Zr₂VAl₃ (space group #166), (101̄1) surface by r²SCAN => surface energy 1.93 J m-2
BiSe2 (space group P-3m1), (10-10) surface by r2SCAN+rVV10 => surface energy 0.20 J m-2
Ac₅Ge₃ (space group #193), (112̄2) surface by r2SCAN+rVV10 => surface energy 0.90 J m-2
Sr7NdAl4Ta4O24 (space group P-43m), (111) surface by r²SCAN => surface energy 1.49 J m-2
U₄N₇ (space group #227), (111) surface by r2SCAN+rVV10 => surface energy 1.42 J m-2
W₂Mn₄Fe₈Si₄Bi₅ (space group #65), (100) surface by r²SCAN => surface energy 0.57 J m-2
Mg16Al13 (space group I-43m), (100) surface by r²SCAN => surface energy 0.79 J m-2
KAgZnSiO4 (space group Pc), (10-1) surface by r²SCAN (remark: may be polar) => surface energy 0.76 J m-2
Ca2VWO6 (space group P21/c), (10-1) surface by r2SCAN+U => surface energy 1.45 J m-2
InNb8P4Se8 (space group P-6m2), (0001) surface by r2SCAN+rVV10 => surface energy 0.19 J m-2
Bi₂WO₆ (space group #41), (110) surface by r²SCAN => surface energy 0.65 J m-2
alpha-Ta2C (space group P-3m1), (01-12) surface by r²SCAN => surface energy 3.15 J m-2
Ir₄SnSb₃ (space group #25), (101) surface by r²SCAN => surface energy 1.12 J m-2
Sc2C (space group P-3m1), (01-13) surface by PBEsol => surface energy 1.28 J m-2
MgHf(BO₃)₂ (space group #148), (21̄1̄6) surface by r2SCAN+rVV10 => surface energy 1.34 J m-2
NaNbTe₂ (space group #194), (101̄3) surface by r2SCAN+rVV10 (remark: perhaps lowered by a distortion) => surface energy 0.50 J m-2
Pb2As2O7 (space group C2/m), (021) surface by r²SCAN => surface energy 0.37 J m-2
Mn3GaGe4 (space group P-4n2), (110) surface by r²SCAN => surface energy 0.95 J m-2
SrCaLaCu₂ZnSi₃ (space group #12), (101̄) surface by r²SCAN => surface energy 1.00 J m-2
FePd₆Cu (space group #225), (100) surface by r²SCAN => surface energy 1.74 J m-2
Hf₅Ge₃B (space group #193), (101̄0) surface by r²SCAN => surface energy 1.73 J m-2
Ti₁₅Sn₄WO₄₀ (space group #1), (101) surface by r²SCAN => surface energy 1.05 J m-2
Sr₃PtBi₂ (space group #62), (101) surface by r2SCAN+rVV10 => surface energy 0.60 J m-2
TiIrP (space group #216), (311) surface by r²SCAN (remark: may be polar) => surface energy 2.21 J m-2
FeRh₆B₃ (space group #8), (100) surface by r²SCAN => surface energy 2.07 J m-2
Sc₂ZrWRu₄ (space group #166), (0001) surface by LDA => surface energy 2.66 J m-2
BaLaGe2 (space group Pmmn), (001) surface by r²SCAN => surface energy 0.23 J m-2
Sc3Ni7B2 (space group P63/mmc), (10-10) surface, no spin by PBEsol => surface energy 2.22 J m-2
Ti3P-type Nb₃Si, (120) surface by r²SCAN => surface energy 2.45 J m-2
Sc4Zr2Cu8Be12Zn3 (space group C2/m), (11-2) surface by r²SCAN => surface energy 2.01 J m-2
Hf₅Hg₂B₈ (space group #164), (0001) surface by r²SCAN => surface energy 0.96 J m-2
Al2TeO6 (space group Pnma), (201) surface by r²SCAN => surface energy 1.49 J m-2